DFT results

WMo3N4 (P-3m1, trigonal), neutral missing Mo atom (site 2 of 2), 32-atom supercell, referenced to the pure elements
functional: DFT-PBE
E_form: -0.1 eV

GeSSe (P3m1, trigonal), free-standing 2D crystal, 3L
functional: SCAN
remark: doubtful: the smearing may have much effect on the result
ionisation energy: 5.6 eV

Cu2MnSn (Cmcm), (001) surface, 4.3 Å film
functional: WC
electronic density of states near the Fermi level (within about 0.2 eV): 0.532 states/eV per atom
max. atomic spin moment m_s: 4.030 Bohr magnetons

NaLi2Rh3O6 (C2/m)
functional: DFT-PBE
formation energy per atom: -1.2 eV/atom

La3LuZr4O14 (R-3m)
functional: DFT-PBEsol
computed band gap E_g: 3.4 eV

Pd4Te5Se3 (P3m1, trigonal)
functional: DFT-PBEsol
formation energy per atom: -0.4 eV/atom

BaTiO3 (Amm2), Sr substituting for Ba, 1 in 8
functional: DFT (LDA)
length of lattice vector a: 3.918 Å
lattice parameter b: 5.570 Å
unit cell dimension c: 5.579 Å
mean distance between the dopant and its 12 nearest neighbours: 2.752 Å
relative change in mean atomic volume: -0.800 %

rock-salt AlAs (Fm-3m), neutral As-on-Al antisite, 54-atom cell
functional: DFT-r2SCAN
average outward movement of the atoms coordinating the defect site: 0.033 Å
maximum host-atom displacement: 0.033 Å

InGa2AlSb3As (Cm)
functional: DFT-r2SCAN
ΔH_mix relative to InGa2AlSb4 (Cm) and InGa2AlAs4 (Cm): 30.45 meV/atom

GaAlO3 (R-3, rhombohedral), N substituting for O, N doping level: 8.33%
functional: DFT-PBEsol
cell spin magnetic moment: 1 Bohr magnetons
max. atomic spin moment m_s: 0.506 Bohr magnetons

O1-NiO2 (P-3m1, trigonal), free-standing 2D crystal, number of layers: 1
functional: DFT-r2SCAN
effective mass of electrons: 1.00 m₀

ThB12 (Fm-3m, cubic), (001)-oriented surface, 7.6 Å thin film
functional: r2SCAN+SOC
electronic density of states near the Fermi level (within about 0.2 eV): 0.376 states/eV per atom

NbW2CrP2 (P4mm), Mn substituting for Nb, 1 in 4
functional: DFT-PBE
remark: doubtful
cell spin magnetic moment: 1.476 Bohr magnetons

Al3PSb2 (Cm), Sn substituting for P, 1 in 5
functional: DFT-PBEsol
length of lattice vector a: 7.302 Å
lattice parameter b: 12.63 Å
unit cell dimension c: 4.236 Å
mean distance between the dopant and its 4 nearest neighbours: 2.637 Å
relative change in mean atomic volume: 2.418 %

VReSi4, (100) slab, ~8 Å thick ({001} of the parent tetragonal lattice), outermost Si replaced by Sn
functional: DFT-PBEsol
nearest-neighbor distance averaged over all atoms: 2.645 Å
thickness d from the bottommost to the topmost atom: 7.650 Å
distance from a substituent to the closest unsubstituted atom of the slab: 2.953 Å

Bi2Sb2Se3Te3 (Cm), Pb substituting for Bi (next to 6 Se), 1 in 6
functional: PBE+D3(BJ)
ΔE_sub: 0.1 eV

HfC (I4/mmm, tetragonal), neutral missing Hf atom, biaxial ε_∥ = -0.8% on (001), 32 atoms/cell
functional: DFT-PBE
electronic density of states near the Fermi level (within about 0.4 eV): 0.250 states/eV per atom

CuGaS2 (P3m1, trigonal)
functional: DFT-PBE
electronic density of states near the Fermi level (within about 0.2 eV): 0.132 states/eV per atom
Fermi velocity averaged over the Fermi surface: 2.291 10⁵ m/s

PdNi (P-3m1, trigonal)
functional: MEAM (force field)
Hill-averaged shear modulus G_H: 65.10 GPa
aggregate Young's modulus Y (VRH): 174.9 GPa
elastic stiffness constant C11: 302.1 GPa
elastic stiffness constant C12: 159.7 GPa
elastic stiffness constant C13: 117.0 GPa
elastic stiffness constant C33: 291.6 GPa

CdHgZnTe3 (P3m1, trigonal), (0001) biaxial strain ε_∥ = -2.4%, ordered-cell indexing
functional: DFT-PBEsol
computed energy gap between occupied and unoccupied states: 0.062 eV

orthorhombic tridymite (SiO2) (C2221), (110) surface, 4.4 Å film
functional: DFT-PBEsol
nearest-neighbor distance averaged over all atoms: 1.640 Å
z_max − z_min of the slab's atomic positions: 2.264 Å
smallest interatomic separation: 1.623 Å

Ge2CO2 (I-4m2, tetragonal), neutral antisite Ge on the C sublattice, (001) biaxial strain ε = -0.5% (indexed on the ordered crystal's axes), 25 atoms per cell
functional: PBE+D3(BJ)
computed largest energy gap near the Fermi level: 0.318 eV
computed energy gap between occupied and unoccupied states: 0.313 eV

Ni6PGa2 (P-62m)
functional: PET-OMat-S (machine-learned potential)
formation energy per atom: -0.4 eV/atom

zinc-blende SiGe (F-43m)
functional: DFT (LDA)
bulk modulus B_0: 86 GPa